DFT results

Calculations on the gas-phase dissociative electron attachment e⁻ + NEtMe2 → CH3N(CH2)CH2CH3 + H⁻ (parent molecule: ethyldimethylamine) with CCSD(T)//ωB97X-D3(BJ) (remark: not checked against measurements) yield a thermochemical threshold E$_{th}$(0 K) of 3.20 eV.

Calculations on a 3-atom Au cluster on bare Si(100), with buckled dimers (p(2×2)) (lowest flat-lying form) with r2SCAN+rVV10 (remark: may include a change of the surface itself) yield a d$_{min}$(Au-Au) in the cluster of 2.72 Å, a nearest-neighbor distance to a surface Si atom of 2.31 Å, an overall charge state of the cluster from Bader charge analysis of -1.45 e, a cluster net spin magnetic moment from Hirshfeld analysis of 0.0 μ_B and a cluster–substrate binding energy excluding the relaxation of the detached cluster (positive = bound) of 7.69 eV.

Calculations on the initial uptake of tricarbonyl(trimethylenemethane)ruthenium with no inhibitor on bare Ru(0001) versus AlN(0001), with NH2 on three in four of the top Al atoms and NH3 on the rest (precursor at 10 Pa) with transition-state theory on optB88-vdW//r2SCAN+rVV10 (no better than guessing on published processes) (remark: r2SCAN+rVV10 missed its lab check on sticking probabilities; first steps on ideal surfaces, not a film's selectivity; this approach missed its lab check on selectivity; uptake on AlN may be too low; uptake on Ru(0001) may be too high) yield a log10 of the uptake rate ratio of Ru(0001) to AlN at 150 °C of 16.9, a log10 of the uptake rate ratio of Ru(0001) to AlN at 250 °C of 14.4 and a log10 of the uptake rate ratio of Ru(0001) to AlN at 350 °C of 12.6.

Calculations on the gas-phase abstraction Ir(acac)(CO)2 + CH3 → Ir(CH3C(O)CHC(CH2)O)(CO)2 + CH4 (acac: acetylacetonate) with r2SCAN-D4//ωB97X-D3(BJ) (remark: the same calculation in ωB97M-V missed its lab check on activation energies) yield an activation enthalpy ΔH‡ at 298 K for the doublet pathway from isolated reactants of 19.8 kJ mol⁻¹.

With RPBE + transition-state theory with a kT/h prefactor, we obtain for a normal Ge-Ge bond near the interface between nitrided GeO$_{2}$ and Ge(001) (1.1 Å into the Ge from interface 2, total charge 0, reaction: Ge-Ge + H2 → Ge-H + H-Ge) (remark: one path at one site in one model; not checked against measurements) a base-10 logarithm of the zero-point-corrected forward rate in s⁻¹ at 125 °C of -17.2, a base-10 logarithm of the zero-point-corrected forward rate in s⁻¹ at 400 °C of -4.7, a log10 of the reverse-reaction rate per second with zero-point vibrational energy correction, 125 °C of -3.2 and a log10 of the reverse-reaction rate per second with zero-point vibrational energy correction, 400 °C of 3.6.

With RPBE//rev-vdW-DF2, we obtain for decomposition of adsorbed CHCHCHCHCCHCHCH to adsorbed CHCHCHCHC and adsorbed CHCHCH on Al-terminated θ-CuAl$_{2}$(001) (remark: the surface itself rearranges) a transition-state energy relative to the adsorbed reactant of 1.33 eV.

With r2SCAN, we obtain for rock-salt LaTe [Fm-3m] (remark: without dispersion, so weakly bound layers or chains may lie too far apart) a cell length a of 6.496 Å. Experimentally, LaTe (Fm-3m) has a = 6.41 Å (rock-salt).

Calculations on dichlorobis(cyclopentadienyl)hafnium adsorbed on a full inhibitor layer of butanethiol (bound by BuSH + OH* → C4H9S* + H2O; 3.3 per nm²) on amorphous HfO$_{2}$ with 6.7 OH/nm² (1.19 nm² surface unit cell) with r2SCAN+rVV10 (remark: one patch of a glass that a learned potential made) yield a d(H_mol···S_inh), shortest of 2.77 Å, a vertical position of the precursor's Hf atom relative to the topmost non-hydrogen atom of the unperturbed layer, positive above of 1.1 Å and a total Bader charge of the adsorbed molecule of -0.01 e.

Calculations on perovskite SrTiO$_{3}$ with 1 Ti replaced by Zr in a supercell of 4 formula units (epitaxial (111) film, misfit strain 0%, P1 symmetry, a ≤ b ≤ c in pseudocubic notation) with LDA (remark: the same calculation in PBEsol on the r2SCAN+rVV10 structure missed its lab check; for one orientation of the dopants) yield an electronic dielectric constant along a of 5.71, an ε$_{∞}$ along b of 5.71 and an ε^∞_cc of 5.58.

With ωB97X-D3(BJ), we obtain for the activated complex in the gas-phase reaction between NH$_{3}$ and SiH(OSiH$_{3}$)$_{3}$ yielding H$_{2}$ and Si(NH$_{2}$)(OSiH$_{3}$)$_{3}$ (singlet path; second reactant: a molecular model of a hydride; surface modeled: silica) a length of the forming Si–N bond of 1.85 Å and a MBO(Si···N) for the bond being formed of 0.82.

With LAK ΔSCF on r2SCAN geometries, we obtain for an O atom (neighbours Zn at 1.91 Å (which has 4 O), In at 2.06 Å (5 O), In at 2.10 Å (5 O); 2.82 Å from the defect) at interstitial H (charge -1; as H on metal; nearest metals Zn at 1.6 Å, In at 2.0 Å, Ga at 2.9 Å, Ga at 3.1 Å and In at 3.3 Å) in amorphous InGaZnO4 of low density (5.24 g/cm³) (remark: not checked against measurements; a learned potential made the glass; usually not the lowest form at this charge; without the cell's charged background, about 0.2 eV higher per unit of positive charge) an O 1s chemical shift in binding energy, referenced to the average of all O sites in the defect-free film of -1.51 eV.

Calculations on interstitial Ag in β-Si3N4 [P63/m] (net spin 0 μB at charge +1 and 1 μB at charge 0) with r2SCAN (remark: this method missed its lab check) yield a (+1/0) thermodynamic transition level above the valence band edge of 3.79 eV and a (+1/0) thermodynamic transition level below the conduction band edge of 1.20 eV.

Calculations on a Zn atom (with a share of the trapped electrons; neighbours O at 1.97, 2.02 and 2.22 Å; nearest metal Ga at 2.44 Å; 2.02 Å from the defect) at an O vacancy holding one H (charge -1; as H on metal; the missing O was bonded to 3 Ga; nearest metals Ga at 1.4 Å, Zn at 2.0 Å, Ga at 2.3 Å, Zn at 3.0 Å and Ga at 3.2 Å) in a-In–Ga–Zn–O with cation ratio In:Ga:Zn = 1:2:1 with LAK ΔSCF on r2SCAN geometries (remark: not checked against measurements; a learned potential made the glass; metals trap two of the electrons, and in HSE06 such forms are almost never as stable as charge +1; without the cell's charged background, about 0.2 eV higher per unit of positive charge) yield a Zn 2p chemical shift in binding energy, referenced to the average of all Zn sites in the defect-free film of 0.08 eV.

With scalar-relativistic ωB97M-V, we obtain for an isolated pair of neutral Cd and Ba atoms (lowest electronic state found, head-on collision, by centre-of-mass energy) (remark: not checked against measurements) a classical turning point at 1000 eV of 0.735 Å and a classical turning point at 3000 eV of 0.530 Å.

Calculations on the reaction MoH2Cp2* → MoHCp2* + H* on Si-terminated tetragonal MoSi2(112) with rev-vdW-DF2 (remark: this method missed its lab check) yield a transition-state energy relative to the adsorbed reactant of 0.37 eV and a transition-state level on the energy profile, with the gas-phase reactant as zero of -0.97 eV.

With rev-vdW-DF2, we obtain for Ir(acetylacetonato)3 on (111)-oriented Ir with predeposited B at an areal density of 23.6 atoms/nm² (1.61 nm² cell, acac: acetylacetonate) (remark: the search may have missed a lower arrangement of the layer) a q$_{ads}$ (Bader) of 0.11 e, a ΔWF on adsorption of -1.52 eV and a highest harmonic vibrational frequency of the adsorbate of 3111 cm^-1.

Calculations on Si (Fd-3m) with Sb on 1.85% of the Si sites (9.2×10²⁰ cm⁻³) (periodic array of neutral dopants, at the undoped r2SCAN lattice, no spin-orbit coupling) with LAK on r2SCAN geometries (remark: the same calculation in HSE06 missed its lab check) yield a computed doping-induced band gap change between the host-like band edges of -0.024 eV.

Calculations on an O atom (bonded to 3 In and 1 Ga; 2.73 Å from the defect) at interstitial H (charge -1; as H on metal; nearest metals Zn at 1.6 Å, In at 1.8 Å, In at 3.0 Å, Ga at 3.2 Å and In at 3.2 Å) in amorphous In-Ga-Zn oxide (In:Ga:Zn = 4:1:1) with r2SCAN (remark: such values missed their lab check; a learned potential made the glass; usually not the lowest form at this charge) yield a ¹⁷O quadrupole coupling constant (C_Q) of 2.81 MHz and an electric field gradient asymmetry parameter of 0.17.

Calculations on an O atom (neighbours Ga at 1.79 Å (which has 4 O), Zn at 1.93 Å (3 O), Zn at 1.96 Å (4 O); 3.35 Å from the defect) at an O vacancy (charge +1; the missing O was bonded to 4 Zn; nearest metals Zn at 1.9 Å, Zn at 1.9 Å, Zn at 2.1 Å, Zn at 2.8 Å and Ga at 3.3 Å) in non-crystalline Ga-Zn oxide of metal composition Ga:Zn = 1:1 with r2SCAN (remark: a learned potential made the glass; this form is never the stable one in HSE06) yield a s-orbital spin population in the atom's PAW sphere of 0.005 electrons and a p-projected spin density integrated over the atomic PAW sphere of 0.050 electrons.

Calculations on the reaction [C4H9O3P]H* + Hf(NEtMe)4 → [C4H9O3P]Hf(NEtMe)3* + HNEtMe (Hf(NEtMe)4 = tetrakis(ethylmethylamido)hafnium) at a full inhibitor layer of butylphosphonic acid (bound by BuPO3H2 + OH* → PC4H10O3* + H2O; 3.4 per nm²), less one molecule per cell, on amorphous SiO$_{2}$ with 4.1 OH/nm² (1.45 nm² surface unit cell) with r2SCAN+rVV10 (remark: not checked against measurements; a chelated product may be lower; one patch of a glass that a learned potential made; the slab has a lower form) yield a reaction energy from the separated reactants to the adsorbed products of -2.70 eV and a ΔE, separated reactants → separated products of -2.09 eV.

Calculations on the dissociation of Mo(N(CH$_{3}$)$_{2}$)4* into Mo(CH$_{3}$NCH$_{2}$)(N(CH$_{3}$)$_{2}$)3* and H* on Mo(110) with 9.1 preadsorbed C atoms per nm² (1.75 nm² surface supercell) with harmonic transition-state theory on rev-vdW-DF2 (remark: this method missed its lab check on clean surfaces' barriers; the surface itself rearranges; the layer rearranges into a lower form than its reference; the layer has a lower arrangement that the search missed; counts from the reactant's rearranged layer; may include a further rebuilding of the surface) yield a lg(k$_{rev}$/s⁻¹) at 300 °C, site-normalised, unit coverages of -1.2.

Calculations on the reaction MoCl3* → MoCl2* + Cl* (further dissociation; following MoCl5 → MoCl4* + Cl* and then MoCl4* → MoCl3* + Cl*; the grafted Mo is bonded to five Co of the surface) on uncovered Co(0001) surface (surface cell area 0.84 nm²) with rev-vdW-DF2//r2SCAN+rVV10 (remark: not checked against measurements; the initial surface has a lower form; the reference surface isn't in its lowest form) yield a reaction energy, E(products) − E(reactants) of -0.02 eV and a ΔE$_{rxn}$, product at the best site found of -0.39 eV.

With ωB97M-V//ωB97X-D3(BJ), we obtain for gaseous BH2(OH2) (name: aquadihydridoboron) a contribution of oxygen 2p atomic orbitals to the molecular orbital holding the excess electron in the dissociated anion of 66 %, a contribution of hydrogen 1s atomic orbitals to the molecular orbital holding the excess electron in the dissociated anion of 30 % and a spatial extent (rms radius) of the excess-electron orbital in the fragmented anion of 1.6 Å.

Calculations on an isolated S⁰–As⁰ atom pair (lowest-energy electronic solution found, classical scattering integral over the repulsive part of the pair potential, energy as E$_{CM}$) with scalar-relativistic Hartree-Fock (remark: not checked against measurements) yield an elastic momentum-transfer cross section Q$_{m}$ at 100 eV of 3.61 Å², an elastic momentum-transfer cross section Q$_{m}$ at 300 eV of 2.06 Å², an elastic momentum-transfer cross section Q$_{m}$ at 1000 eV of 1.03 Å² and an elastic momentum-transfer cross section Q$_{m}$ at 3000 eV of 0.489 Å².

Calculations on Al$_{0.75}$Sc$_{0.25}$N with 16.7% cation-site Ga doping in the layered-hexagonal (h-BN-type) phase, layers held planar (epitaxially strained to the (0001) plane of the wurtzite phase at -2% biaxial strain, single Al$_{28}$Sc$_{12}$Ga$_{8}$N$_{48}$ SQS) with HSE06 on r2SCAN+rVV10 geometries (remark: this method missed its lab check) yield a computed band gap (counting any defect levels) of 3.2 eV.

With transition-state theory on rev-vdW-DF2//r2SCAN+rVV10, we obtain for the reaction O-H* + SiMe2(nOct)(NMe2) → O-SiMe2(nOct)* + HNMe2 (SiMe2(nOct)(NMe2) = (dimethylamino)dimethyl(octyl)silane) on amorphous Al$_{2}$O$_{3}$ with 7.2 OH/nm² (A = 2.22 nm², P = 10 Pa) (remark: this method missed its lab check on sticking probabilities; a lower path may exist; one patch of a glass that a learned potential made; the slab has a lower form) a log k$_{b}$ (base 10, backward reaction, s⁻¹) at 250 °C of -0.3 and a base-10 logarithm of the reactive sticking coefficient, 250 °C of -6.9.

Calculations on gaseous AlMe(NEt2) (name: (diethylamido)(methyl)aluminium) with ωB97M-V//ωB97X-D3(BJ) yield an aluminum 3p content of the orbital vacated by vertical electron removal of 39 %, an aluminum 3s content of the orbital vacated by vertical electron removal of 33 %, a carbon 2p content of the orbital vacated by vertical electron removal of 12 %, a proportion of the orbital vacated on vertical ionisation lying outside the occupied shells of the free atoms of 6 % and an rms radius of the hole orbital for vertical ionization of 1.8 Å.

Calculations on RuO4 adsorbed on a full inhibitor layer of bis(dimethylamino)dimethylsilane (bound by SiMe2(NMe2)2 → SiC6H17N2* + ½ H2; 1.9 per nm²) on bare Ru(0001) slab (1.57 nm² surface unit cell) with r2SCAN+rVV10 (remark: not checked against measurements; the adsorbed precursor is ionized, so this holds only at about one per cell) yield a molecular ΔE$_{ads}$ (negative for binding) of -1.58 eV.

Calculations on an interstitial Ir atom in 4H-carborundum (net magnetization 1 μB (q = +2), 0 μB (q = +1), metastable geometry for q = +2) with HSE06 (remark: one charge is never the lowest (negative U); such values missed their lab check) yield a reorganisation energy λ for q = +2, starting at the q = +1 equilibrium geometry of 0.40 eV, a Huang-Rhys parameter for charge state +2, from the relaxed geometry of charge state +1 of 11, an accepting-mode phonon energy ħΩ for charge state +2, along the +2/+1 configuration coordinate of 30 meV, a reorganisation energy λ for q = +1, starting at the q = +2 equilibrium geometry of 0.46 eV, a Huang-Rhys parameter for charge state +1, from the relaxed geometry of charge state +2 of 11 and an accepting-mode phonon energy ħΩ for charge state +1, along the +2/+1 configuration coordinate of 35 meV.

With r2SCAN+rVV10//rev-vdW-DF2, we obtain for HCN* dissociation into CH* and N* on the Si-terminated C49-TiSi$_{2}$(021) surface (a < c < b) (remark: the same calculation in rev-vdW-DF2 missed its lab check) a transition-state energy relative to the adsorbed reactant of 0.71 eV and a transition-state level on the energy profile, with the gas-phase reactant as zero of -1.30 eV.

Calculations on gaseous cyclo[C(CH2)CHCHCHCH] (10 Pa in 100 Pa of N2) with unimolecular rate theory on ωB97M-V//PBE0-D3(BJ) (remark: this method missed its lab check on main-group rates; faster routes may be missing) yield a common logarithm of the upper bound to the total one-step unimolecular thermal decomposition rate in s⁻¹ at 100 °C of -48.6, a common logarithm of the upper bound to the total one-step unimolecular thermal decomposition rate in s⁻¹ at 200 °C of -34.6, a common logarithm of the upper bound to the total one-step unimolecular thermal decomposition rate in s⁻¹ at 300 °C of -25.5 and a common logarithm of the upper bound to the total one-step unimolecular thermal decomposition rate in s⁻¹ at 400 °C of -19.1.

Calculations on an O atom (bonded to 1 Ga and 2 Zn; 3.31 Å from the defect) at interstitial H (charge -1; as H on metal; nearest metals Zn at 1.6 Å, Zn at 2.0 Å, Zn at 2.5 Å, Zn at 2.7 Å and Zn at 3.1 Å) in a-In–Ga–Zn–O with cation ratio In:Ga:Zn = 1:1:4 with LAK on r2SCAN geometries (remark: such values missed their lab check; a learned potential made the glass; usually not the lowest form at this charge) yield a ¹⁷O quadrupole coupling constant (C_Q) of 3.99 MHz.